Relaxed structures from a DFT study of interstitial H near the interface of amorphous HfO2 on monolayer WS2

They can include metastable forms and reference structures, such as a clean host or a free molecule. Learned potentials proposed many of the starting structures, and made any amorphous part.

A periodic cell (H9Hf46O96S32W16, net moment 1 μB), relaxed in r2SCAN+rVV10:
199
Lattice="12.6808 0 0 0 10.9819 0 0 0 19.6542" pbc="T T T"
H 0.724 4.668 0.386
S 12.503 4.16 1.373
S 1.313 1.369 1.509
S 4.472 1.384 1.526
S 7.636 1.382 1.515
S 10.819 1.403 1.549
S 2.915 4.123 1.533
S 6.058 4.12 1.514
S 9.25 4.097 1.529
S 1.334 6.888 1.492
S 4.467 6.888 1.532
S 7.64 6.865 1.494
S 10.814 6.862 1.464
S 2.911 9.634 1.512
S 6.054 9.629 1.533
S 9.234 9.644 1.51
S 12.422 9.636 1.478
W 9.234 5.949 3.048
W 12.419 5.954 3.023
W 10.839 8.693 3.027
W 2.888 0.471 3.091
W 6.056 0.469 3.093
W 9.221 0.469 3.084
W 12.408 0.463 3.076
W 1.312 3.211 3.063
W 4.484 3.21 3.096
W 7.639 3.213 3.08
W 2.896 5.96 3.084
W 6.062 5.957 3.072
W 1.317 8.706 3.056
W 4.479 8.709 3.093
W 7.642 8.695 3.061
W 10.79 3.203 3.152
S 1.289 1.379 4.637
S 6.065 4.138 4.647
S 12.413 4.15 4.616
S 1.298 6.871 4.623
S 4.485 6.871 4.648
S 7.658 6.872 4.62
S 10.822 6.864 4.583
S 2.883 9.614 4.648
S 9.247 9.578 4.587
S 12.411 9.592 4.603
S 4.471 1.381 4.663
S 7.636 1.386 4.654
S 10.798 1.353 4.668
S 2.891 4.127 4.653
S 9.206 4.147 4.665
S 6.074 9.612 4.656
H 9.008 10.097 6.698
H 11.236 7.427 7.001
O 2.478 2.027 7.226
H 9.006 3.4 7.167
O 12.049 2.572 7.335
O 11.89 10.654 7.28
H 6.284 5.42 7.434
O 12.12 7.505 7.38
O 9.139 10.778 7.368
Hf 10.714 1.19 7.56
O 1.586 4.758 7.617
O 6.693 6.295 7.558
O 3.632 6.618 7.631
O 5.319 3.869 7.79
O 4.301 9.784 7.827
O 8.933 2.806 7.935
O 1.899 9.768 7.978
Hf 3.091 0.514 8.327
O 5.161 1.086 8.267
Hf 1.033 2.847 8.341
Hf 3.588 4.726 8.274
O 11.005 4.976 8.355
Hf 12.644 9.278 8.421
O 7.555 8.963 8.488
Hf 0.097 5.812 8.576
Hf 3.249 8.211 8.649
Hf 6.58 2.585 8.666
Hf 5.97 10.198 8.858
O 1.292 7.501 9.072
O 7.49 0.671 9.261
O 1.03 1.108 9.305
Hf 7.192 7.029 9.271
O 9.105 6.424 9.433
O 10.694 8.836 9.423
Hf 9.088 10.048 9.42
O 10.459 0.71 9.459
O 2.977 3.19 9.581
O 7.46 4.404 9.568
Hf 9.595 4.391 9.621
O 5.287 8.075 9.588
O 0.593 4.251 9.916
O 3.693 5.553 10.158
O 3.159 0.175 10.331
O 0.437 9.691 10.374
O 5.938 2.537 10.532
O 12.175 6.537 10.455
O 11.114 3.184 10.588
O 3.051 8.281 10.783
O 5.781 10.564 10.791
O 8.431 8.53 10.863
O 8.549 2.651 11.022
Hf 10.202 7.343 10.955
O 6.496 6.222 11.11
Hf 1.158 0.517 11.199
Hf 0.874 7.921 11.191
Hf 10.301 1.564 11.336
Hf 4.611 6.956 11.319
O 8.867 10.922 11.33
Hf 7.093 1.063 11.439
Hf 2.925 3.994 11.44
O 10.243 5.329 11.394
Hf 6.837 4.16 11.566
Hf 12.188 4.667 11.644
Hf 4.029 10.177 11.868
O 1.509 5.442 11.97
O 1.782 2.301 12.096
O 11.63 8.256 12.143
O 12.037 0.757 12.218
O 4.872 4.269 12.28
O 5.239 8.596 12.498
O 2.068 10.241 12.505
Hf 8.257 9.293 12.776
O 8.191 4.68 13.047
O 9.276 7.389 13.005
O 4.534 0.622 13.065
O 6.85 2.437 13.052
O 1.507 7.885 13.05
O 3.757 6.557 13.166
O 7.132 10.875 13.197
O 9.803 1.696 13.318
O 12.3 3.576 13.377
O 9.952 9.829 13.54
O 2.784 4.025 13.683
O 12.191 6.15 13.66
Hf 1.793 6.073 14.001
Hf 1.329 2.595 14.147
Hf 11.058 7.938 14.077
Hf 11.179 0.36 14.158
O 6.024 5.958 14.209
Hf 8.535 3.021 14.297
Hf 8.058 6.287 14.408
Hf 5.038 7.759 14.351
O 7.194 8.319 14.413
Hf 1.611 9.453 14.397
Hf 5.898 0.891 14.463
Hf 4.641 4.472 14.451
O 12.252 9.584 14.575
O 1.715 0.546 14.68
O 3.565 9.104 14.853
O 4.796 2.512 15.145
O 9.999 6.171 15.149
Hf 11.567 4.782 15.182
O 0.944 4.564 15.326
O 12.447 1.768 15.367
O 1.384 7.533 15.395
O 10.187 3.274 15.481
O 7.817 4.532 15.528
O 3.435 5.812 15.495
O 7.527 1.792 15.552
O 5.717 10.296 15.683
O 10.186 0.543 15.833
O 9.92 8.715 15.898
O 2.28 2.6 16.114
O 11.991 6.565 16.41
O 5.251 7.795 16.382
O 7.86 6.932 16.494
O 5.299 4.509 16.617
Hf 7.094 8.895 16.607
Hf 1.29 0.729 16.73
O 1.651 9.678 16.66
Hf 3.907 9.516 16.863
Hf 11.227 2.1 17.056
Hf 4.246 2.471 17.11
Hf 10.173 7.113 17.123
O 11.838 4.102 17.177
O 8.084 10.529 17.189
O 3.352 0.539 17.311
Hf 1.244 3.993 17.29
Hf 7.207 5.074 17.346
Hf 0.834 7.738 17.257
O 12.078 0.135 17.431
Hf 10.264 10.186 17.377
Hf 7.753 1.562 17.521
Hf 3.819 5.998 17.46
O 3.074 7.92 17.821
O 5.808 1.576 17.935
O 1.632 5.931 17.864
O 0.562 2.231 18.028
O 11.609 8.466 17.951
O 3.259 4.008 18.066
O 9.752 1.286 18.214
O 7.833 3.443 18.165
O 9.179 5.661 18.248
O 5.663 9.434 18.16
O 8.957 8.507 18.273
O 5.683 6.102 18.535
H 5.858 10.301 18.549
H 9.549 4.869 18.657
H 5.846 6.913 19.031
H 8.836 8.335 19.212

A periodic cell (H9Hf46O96S32W16, net moment 1 μB), relaxed in r2SCAN+rVV10:
199
Lattice="12.6808 0 0 0 10.9819 0 0 0 19.6542" pbc="T T T"
H 2.239 6.451 0.877
S 1.108 7.142 1.131
S 10.862 6.933 1.433
S 12.501 9.762 1.433
S 1.423 1.478 1.513
S 4.571 1.479 1.537
S 7.723 1.466 1.5
S 10.918 1.476 1.505
S 6.145 4.204 1.542
S 9.326 4.185 1.502
S 12.521 4.171 1.475
S 7.712 6.945 1.497
S 3.033 9.729 1.483
S 6.147 9.709 1.536
S 9.321 9.726 1.478
S 3.004 4.226 1.585
S 4.544 6.951 1.582
W 9.319 6.035 3.037
W 12.504 6.039 2.97
W 1.413 8.788 2.972
W 10.937 8.779 2.985
W 2.987 0.549 3.086
W 12.505 0.547 3.053
W 6.158 0.55 3.092
W 9.323 0.556 3.05
W 1.409 3.296 3.099
W 4.584 3.283 3.128
W 7.747 3.29 3.074
W 10.926 3.303 3.065
W 6.168 6.041 3.105
W 4.571 8.787 3.099
W 7.744 8.778 3.055
W 3.049 6.006 3.213
S 10.932 6.952 4.545
S 1.378 1.445 4.636
S 7.753 1.462 4.642
S 10.902 1.455 4.621
S 9.341 4.221 4.627
S 12.499 4.256 4.611
S 1.38 6.97 4.562
S 7.775 6.962 4.633
S 2.952 9.68 4.621
S 9.367 9.67 4.557
S 12.523 9.66 4.558
S 4.573 1.439 4.674
S 3.001 4.168 4.725
S 6.188 4.207 4.666
S 4.624 6.974 4.71
S 6.177 9.695 4.653
H 9.003 10.08 6.703
H 11.231 7.409 6.992
O 2.458 2.009 7.248
H 8.992 3.388 7.179
O 12.03 2.552 7.349
O 11.853 10.623 7.275
H 6.265 5.404 7.433
O 12.105 7.482 7.394
O 9.106 10.768 7.369
Hf 10.693 1.171 7.568
O 1.556 4.736 7.631
O 6.678 6.276 7.559
O 3.606 6.595 7.632
O 5.294 3.847 7.794
O 4.273 9.759 7.839
O 8.915 2.787 7.94
O 1.872 9.744 7.987
Hf 3.065 0.488 8.341
O 5.133 1.062 8.279
Hf 3.561 4.702 8.275
Hf 1.01 2.825 8.363
O 10.983 4.952 8.374
Hf 12.618 9.259 8.43
O 7.529 8.942 8.496
Hf 0.072 5.792 8.592
Hf 6.552 2.564 8.674
Hf 3.224 8.183 8.66
Hf 5.942 10.176 8.868
O 1.267 7.479 9.088
O 7.463 0.65 9.268
O 0.999 1.082 9.318
Hf 7.164 7.007 9.277
O 9.077 6.401 9.444
O 10.665 8.817 9.431
Hf 9.06 10.03 9.426
O 10.437 0.692 9.463
O 2.953 3.169 9.592
O 7.432 4.381 9.576
Hf 9.567 4.369 9.637
O 5.259 8.049 9.597
O 0.577 4.23 9.94
O 3.655 5.538 10.159
O 3.129 0.152 10.344
O 0.409 9.667 10.385
O 5.91 2.515 10.539
O 12.147 6.516 10.468
O 11.09 3.163 10.602
O 3.025 8.259 10.799
O 5.753 10.542 10.802
O 8.402 8.511 10.87
O 8.523 2.631 11.029
Hf 10.172 7.324 10.963
O 6.468 6.199 11.117
Hf 1.129 0.492 11.216
Hf 0.848 7.898 11.207
Hf 10.274 1.542 11.346
Hf 4.581 6.927 11.333
O 8.84 10.902 11.335
Hf 7.066 1.043 11.447
Hf 2.881 3.979 11.445
O 10.215 5.309 11.408
Hf 6.804 4.139 11.574
Hf 12.158 4.648 11.662
Hf 3.998 10.149 11.878
O 1.474 5.433 11.987
O 1.75 2.28 12.109
O 12.007 0.734 12.23
O 11.6 8.234 12.154
O 4.834 4.255 12.281
O 5.211 8.571 12.509
O 2.037 10.215 12.52
Hf 8.222 9.27 12.784
O 9.242 7.368 13.012
O 4.501 0.592 13.079
O 6.816 2.418 13.058
O 8.159 4.658 13.054
O 1.472 7.865 13.072
O 3.723 6.537 13.178
O 7.104 10.857 13.206
O 9.772 1.676 13.325
O 12.274 3.56 13.394
O 9.917 9.808 13.547
O 2.748 4.006 13.694
O 12.161 6.133 13.688
Hf 1.756 6.053 14.023
Hf 11.021 7.921 14.084
Hf 11.144 0.339 14.171
Hf 1.298 2.573 14.164
O 5.992 5.935 14.215
Hf 8.503 3 14.304
Hf 8.027 6.264 14.417
Hf 5.004 7.735 14.363
O 7.161 8.296 14.423
Hf 1.576 9.427 14.418
Hf 5.864 0.865 14.474
Hf 4.607 4.449 14.456
O 12.217 9.563 14.587
O 1.686 0.519 14.697
O 3.528 9.072 14.873
O 4.76 2.488 15.15
Hf 11.536 4.76 15.206
O 9.971 6.155 15.161
O 12.414 1.742 15.375
O 0.913 4.541 15.352
O 1.34 7.508 15.424
O 10.155 3.253 15.489
O 7.787 4.51 15.536
O 3.404 5.793 15.502
O 7.493 1.772 15.558
O 5.681 10.269 15.693
O 10.148 0.523 15.843
O 9.88 8.695 15.905
O 2.243 2.575 16.132
O 5.218 7.767 16.397
O 11.957 6.522 16.462
O 7.823 6.906 16.5
O 5.267 4.485 16.621
Hf 7.061 8.87 16.62
Hf 1.258 0.701 16.745
O 1.618 9.649 16.685
Hf 3.872 9.486 16.883
Hf 11.194 2.071 17.067
Hf 4.212 2.444 17.118
Hf 10.134 7.096 17.134
O 11.804 4.065 17.192
O 8.048 10.508 17.194
O 3.322 0.512 17.324
Hf 1.206 3.963 17.319
Hf 0.794 7.709 17.293
O 12.042 0.108 17.436
Hf 7.174 5.05 17.354
Hf 10.226 10.163 17.389
Hf 7.723 1.54 17.526
Hf 3.79 5.969 17.465
O 3.046 7.89 17.85
O 5.779 1.554 17.941
O 1.612 5.9 17.891
O 0.529 2.194 18.042
O 11.559 8.457 17.957
O 3.232 3.978 18.079
O 9.719 1.257 18.228
O 7.809 3.421 18.172
O 5.63 9.409 18.175
O 9.141 5.645 18.259
O 8.902 8.485 18.281
O 5.648 6.067 18.549
H 5.826 10.276 18.562
H 9.519 4.853 18.66
H 5.803 6.868 19.064
H 8.763 8.286 19.212

A periodic cell (H9Hf46O96S32W16, net moment 1 μB), relaxed in r2SCAN+rVV10:
199
Lattice="12.6808 0 0 0 10.9819 0 0 0 19.6542" pbc="T T T"
H 0.399 6.447 0.975
S 1.543 7.148 1.173
S 1.237 1.484 1.531
S 4.406 1.483 1.522
S 7.575 1.476 1.515
S 2.812 4.192 1.52
S 5.997 4.208 1.515
S 10.762 6.93 1.524
S 4.448 6.975 1.507
S 7.587 6.955 1.503
S 5.997 9.73 1.525
S 9.17 9.729 1.517
S 12.331 9.738 1.462
S 2.858 9.769 1.485
S 10.754 1.489 1.551
S 9.177 4.199 1.552
S 12.333 4.21 1.558
W 2.827 6.052 3.021
W 1.247 8.801 2.995
W 10.776 8.78 3.042
W 12.342 0.544 3.083
W 2.823 0.57 3.09
W 5.99 0.566 3.09
W 9.153 0.563 3.085
W 1.235 3.303 3.114
W 4.41 3.307 3.085
W 7.572 3.3 3.089
W 10.752 3.298 3.133
W 6.001 6.049 3.071
W 9.15 6.047 3.089
W 4.409 8.804 3.066
W 7.571 8.786 3.063
W 12.289 6.006 3.176
S 2.836 4.25 4.643
S 5.989 4.231 4.645
S 1.252 6.976 4.576
S 4.394 6.964 4.616
S 7.564 6.973 4.641
S 2.805 9.691 4.619
S 5.992 9.703 4.645
S 9.176 9.675 4.585
S 12.366 9.667 4.591
S 10.736 1.438 4.667
S 1.229 1.454 4.656
S 4.406 1.479 4.658
S 7.567 1.472 4.66
S 9.144 4.223 4.671
S 12.333 4.198 4.713
S 10.705 6.979 4.657
H 9.006 10.085 6.71
H 11.261 7.41 7
O 2.499 2.009 7.235
H 9.021 3.381 7.177
O 11.901 10.634 7.284
O 12.066 2.55 7.355
H 6.304 5.391 7.445
O 12.144 7.485 7.385
O 9.153 10.759 7.383
Hf 10.726 1.172 7.573
O 1.604 4.736 7.626
O 6.719 6.263 7.567
O 3.656 6.59 7.644
O 5.339 3.843 7.8
O 4.318 9.761 7.832
O 8.952 2.783 7.941
O 1.916 9.747 7.982
Hf 3.11 0.492 8.334
O 5.181 1.061 8.274
Hf 3.607 4.698 8.285
Hf 1.052 2.825 8.355
O 11.022 4.956 8.362
Hf 12.661 9.26 8.424
O 7.575 8.939 8.494
Hf 0.115 5.791 8.583
Hf 6.601 2.559 8.676
Hf 3.266 8.188 8.651
Hf 5.988 10.173 8.864
O 1.31 7.479 9.078
O 7.508 0.646 9.272
O 1.05 1.083 9.312
Hf 7.213 7.003 9.277
O 9.125 6.399 9.443
O 10.714 8.812 9.431
Hf 9.108 10.023 9.43
O 10.477 0.687 9.469
O 2.993 3.163 9.593
O 7.483 4.376 9.578
Hf 9.616 4.368 9.63
O 5.308 8.051 9.59
O 0.605 4.228 9.92
O 3.718 5.52 10.17
O 3.179 0.151 10.338
O 0.454 9.671 10.378
O 5.958 2.51 10.541
O 12.198 6.513 10.465
O 11.133 3.158 10.599
O 3.071 8.259 10.784
O 5.8 10.537 10.798
O 8.45 8.504 10.871
O 8.567 2.624 11.034
Hf 10.224 7.318 10.964
O 6.514 6.195 11.116
Hf 1.177 0.493 11.207
Hf 0.893 7.903 11.195
Hf 10.321 1.539 11.347
Hf 4.631 6.936 11.318
O 8.887 10.895 11.34
Hf 7.112 1.036 11.448
O 10.265 5.305 11.402
Hf 2.955 3.963 11.454
Hf 6.86 4.133 11.576
Hf 12.211 4.642 11.654
Hf 4.049 10.154 11.876
O 1.533 5.403 11.979
O 1.804 2.274 12.107
O 12.057 0.731 12.227
O 11.652 8.234 12.152
O 4.898 4.23 12.295
O 5.258 8.57 12.502
O 2.086 10.212 12.508
Hf 8.278 9.265 12.784
O 9.299 7.362 13.012
O 4.556 0.599 13.071
O 6.872 2.409 13.064
O 8.215 4.652 13.057
O 1.532 7.856 13.052
O 3.78 6.524 13.163
O 7.151 10.846 13.205
O 9.823 1.667 13.329
O 12.323 3.549 13.388
O 9.972 9.799 13.553
O 2.808 3.995 13.696
O 12.213 6.121 13.661
Hf 1.817 6.043 14.005
Hf 11.083 7.909 14.086
Hf 11.199 0.331 14.168
Hf 1.352 2.568 14.158
O 6.049 5.927 14.214
Hf 8.557 2.994 14.308
Hf 8.082 6.259 14.416
Hf 5.056 7.724 14.351
O 7.215 8.291 14.417
Hf 1.635 9.424 14.401
Hf 5.92 0.867 14.47
Hf 4.667 4.44 14.46
O 12.277 9.555 14.582
O 1.74 0.519 14.687
O 3.593 9.082 14.851
O 4.816 2.483 15.158
Hf 11.591 4.754 15.185
O 10.021 6.143 15.156
O 0.968 4.538 15.339
O 12.467 1.736 15.373
O 1.414 7.506 15.394
O 10.21 3.246 15.487
O 7.84 4.506 15.539
O 3.464 5.79 15.496
O 7.548 1.765 15.564
O 5.742 10.278 15.697
O 10.205 0.514 15.843
O 9.946 8.689 15.913
O 2.296 2.573 16.128
O 12.018 6.545 16.401
O 5.281 7.772 16.376
O 7.886 6.909 16.504
O 5.321 4.481 16.629
Hf 7.119 8.869 16.605
Hf 1.312 0.7 16.736
O 1.678 9.65 16.661
Hf 3.935 9.49 16.862
Hf 11.247 2.073 17.062
Hf 4.264 2.441 17.123
Hf 10.204 7.085 17.132
O 11.855 4.078 17.18
O 8.106 10.498 17.207
O 3.374 0.51 17.32
Hf 1.257 3.965 17.308
Hf 0.865 7.712 17.258
O 12.1 0.102 17.437
Hf 7.23 5.05 17.356
Hf 10.287 10.159 17.391
Hf 7.772 1.534 17.532
Hf 3.841 5.965 17.464
O 3.105 7.888 17.803
O 5.828 1.551 17.949
O 1.647 5.903 17.88
O 0.574 2.199 18.031
O 11.648 8.428 17.965
O 3.279 3.98 18.075
O 9.774 1.258 18.223
O 7.854 3.417 18.174
O 5.691 9.384 18.166
O 9.202 5.638 18.257
O 9.005 8.481 18.296
O 5.702 6.092 18.537
H 5.892 10.238 18.577
H 9.574 4.846 18.663
H 5.863 6.928 18.993
H 8.889 8.29 19.232

A periodic cell (H9Hf46O96S32W16, net moment 1 μB), relaxed in r2SCAN+rVV10:
199
Lattice="12.6808 0 0 0 10.9819 0 0 0 19.6542" pbc="T T T"
H 11.819 6.419 0.916
S 10.665 7.085 1.171
S 1.477 1.441 1.544
S 7.766 1.44 1.505
S 10.985 1.449 1.522
S 9.391 4.139 1.494
S 6.184 4.175 1.536
S 7.728 6.916 1.485
S 3.059 9.677 1.546
S 6.188 9.684 1.545
S 9.366 9.732 1.474
S 12.606 9.684 1.466
S 4.612 1.442 1.557
S 3.045 4.178 1.598
S 12.585 4.181 1.559
S 1.469 6.902 1.565
S 4.595 6.936 1.581
W 9.372 6.004 2.994
W 7.797 8.752 3.048
W 10.988 8.755 2.971
W 3.041 0.517 3.123
W 6.208 0.524 3.105
W 9.371 0.534 3.056
W 12.56 0.502 3.073
W 1.463 3.245 3.146
W 4.634 3.259 3.136
W 7.795 3.269 3.068
W 10.98 3.275 3.094
W 6.206 6.01 3.1
W 1.463 8.744 3.086
W 4.631 8.76 3.127
W 3.052 6.01 3.156
W 12.621 5.971 3.187
S 10.947 6.932 4.54
S 7.804 1.446 4.644
S 10.945 1.418 4.633
S 9.382 4.208 4.619
S 7.834 6.926 4.613
S 9.418 9.637 4.556
S 12.535 9.634 4.596
S 1.427 1.392 4.671
S 4.632 1.423 4.693
S 12.552 4.149 4.712
S 3.058 4.169 4.719
S 6.242 4.185 4.667
S 1.484 6.944 4.719
S 4.658 6.93 4.698
S 3.031 9.662 4.677
S 6.248 9.666 4.666
H 9 10.072 6.701
H 11.207 7.42 6.99
H 8.972 3.394 7.175
O 2.457 2.031 7.255
O 11.841 10.633 7.278
O 12.011 2.557 7.368
H 6.252 5.412 7.425
O 12.085 7.491 7.385
O 9.092 10.766 7.363
O 6.668 6.283 7.549
Hf 10.674 1.176 7.566
O 1.543 4.744 7.628
O 3.599 6.598 7.631
O 5.282 3.852 7.79
O 4.261 9.766 7.837
O 8.895 2.792 7.935
O 1.86 9.752 7.979
Hf 3.053 0.497 8.337
O 5.122 1.068 8.276
Hf 3.548 4.705 8.271
Hf 0.997 2.835 8.368
O 10.963 4.962 8.365
Hf 12.605 9.265 8.425
O 7.516 8.945 8.494
Hf 0.054 5.799 8.584
Hf 6.54 2.57 8.67
Hf 3.21 8.19 8.652
Hf 5.931 10.181 8.864
O 1.252 7.486 9.078
O 7.451 0.655 9.264
O 0.992 1.086 9.312
Hf 7.149 7.009 9.271
O 9.063 6.409 9.44
O 10.652 8.823 9.427
Hf 9.046 10.034 9.424
O 10.419 0.698 9.46
O 2.937 3.178 9.596
O 7.418 4.391 9.572
Hf 9.553 4.378 9.631
O 5.247 8.055 9.591
O 0.554 4.239 9.93
O 3.648 5.541 10.157
O 3.119 0.161 10.339
O 0.397 9.676 10.379
O 5.896 2.521 10.535
O 12.132 6.524 10.461
O 11.073 3.171 10.599
O 3.01 8.268 10.788
O 5.742 10.546 10.798
O 8.389 8.518 10.868
O 8.507 2.637 11.025
Hf 10.159 7.332 10.96
O 6.452 6.205 11.114
Hf 1.116 0.502 11.21
Hf 0.833 7.906 11.197
Hf 10.259 1.549 11.342
Hf 4.568 6.938 11.324
O 8.825 10.908 11.334
Hf 7.051 1.049 11.444
Hf 2.877 3.985 11.447
O 10.2 5.317 11.403
Hf 6.79 4.145 11.57
Hf 12.143 4.657 11.656
Hf 3.987 10.16 11.874
O 1.462 5.435 11.979
O 1.736 2.289 12.106
O 11.993 0.741 12.225
O 11.587 8.243 12.15
O 4.824 4.255 12.285
O 5.194 8.579 12.504
O 2.026 10.227 12.513
Hf 8.21 9.279 12.782
O 8.145 4.666 13.049
O 9.23 7.376 13.009
O 4.49 0.606 13.07
O 6.804 2.424 13.055
O 1.462 7.873 13.059
O 3.709 6.54 13.17
O 7.089 10.864 13.204
O 9.758 1.683 13.322
O 12.256 3.565 13.389
O 9.906 9.815 13.544
O 2.733 4.015 13.694
O 12.144 6.136 13.667
Hf 1.744 6.06 14.011
Hf 11.013 7.926 14.082
Hf 11.13 0.346 14.167
Hf 1.282 2.583 14.16
O 5.976 5.943 14.213
Hf 8.488 3.008 14.301
Hf 8.009 6.273 14.409
Hf 4.988 7.742 14.358
O 7.145 8.306 14.417
Hf 1.565 9.44 14.405
Hf 5.85 0.877 14.47
Hf 4.592 4.458 14.458
O 12.206 9.57 14.582
O 1.669 0.533 14.69
O 3.518 9.09 14.862
O 4.742 2.496 15.15
Hf 11.52 4.769 15.191
O 9.948 6.157 15.151
O 0.896 4.553 15.346
O 12.397 1.752 15.373
O 1.335 7.52 15.402
O 10.138 3.261 15.486
O 7.764 4.517 15.529
O 3.39 5.807 15.501
O 7.477 1.784 15.557
O 5.667 10.288 15.696
O 10.133 0.531 15.839
O 9.869 8.707 15.902
O 2.223 2.588 16.131
O 11.937 6.558 16.413
O 5.207 7.786 16.388
O 7.807 6.915 16.491
O 5.243 4.491 16.624
Hf 7.047 8.881 16.616
Hf 1.239 0.713 16.739
O 1.603 9.663 16.668
Hf 3.861 9.503 16.873
Hf 11.176 2.085 17.064
Hf 4.191 2.459 17.117
Hf 10.114 7.102 17.119
O 11.78 4.09 17.186
O 8.032 10.525 17.187
O 3.302 0.525 17.321
Hf 1.183 3.979 17.316
Hf 7.152 5.061 17.346
Hf 0.783 7.726 17.263
O 12.024 0.113 17.433
Hf 10.207 10.177 17.387
Hf 7.702 1.553 17.526
Hf 3.76 5.981 17.469
O 3.026 7.904 17.826
O 5.758 1.571 17.942
O 1.571 5.922 17.877
O 0.5 2.208 18.035
O 11.549 8.446 17.968
O 3.202 3.995 18.078
O 9.702 1.27 18.224
O 7.79 3.434 18.168
O 9.128 5.643 18.24
O 5.614 9.415 18.174
O 8.873 8.497 18.26
O 5.626 6.087 18.538
H 9.491 4.837 18.627
H 5.811 10.276 18.573
H 5.78 6.904 19.03
H 8.749 8.288 19.191
